Simulation summary

SrH3BO4 (space group Cc)
functional: r2SCAN+rVV10
ΔHf: -2.0 eV per atom

strontium nickelate (space group #62)
functional: r2SCAN+U
ΔHf: -1.9 eV per atom

YbMg4Te5 (space group #82)
functional: r2SCAN+rVV10
ΔHf: -1.1 eV per atom

Sm2MnTcO6 (space group #14)
functional: HSE06
ΔHf: -2.7 eV per atom

(PH4)(HS) (space group #129)
functional: r2SCAN+rVV10
ΔHf: 0.0 eV per atom

V2B2As (space group #194)
functional: PBE
ΔHf: -0.7 eV per atom

palladium(II) fluoride (space group #60)
functional: r2SCAN
ΔHf: -1.4 eV per atom
measured: PdF2 (phase not stated): formation enthalpy = -112 kcal/mol, or -1.62 eV/atom (298 K)

MgTlBi (space group #62)
functional: r2SCANh
ΔHf: -0.2 eV per atom

kalsilite (KAlSiO4) (space group #173)
functional: HSE06
ΔHf: -2.9 eV per atom
measured: formation enthalpy = -2114.5 kJ/mol (kalsilite, 298 K)

MoReOs (space group #38)
functional: r2SCAN
ΔHf: 0.1 eV per atom

MoSi2-type Ti2Pd (space group I4/mmm)
functional: PBE
ΔHf: -0.5 eV per atom

Ba3MgTiSiO8 (space group #8)
functional: r2SCANh
ΔHf: -3.2 eV per atom

Sr3Co2O5I2 (space group C2/m)
functional: r2SCAN
ΔHf: -2.0 eV per atom

CsBiO2 (space group #15)
functional: r2SCAN
ΔHf: -1.5 eV per atom

Ba4GeSiO4 (space group #31)
functional: r2SCAN
ΔHf: -2.4 eV per atom

RuBr2Cl6 (space group #2)
functional: r2SCAN+rVV10
ΔHf: -0.5 eV per atom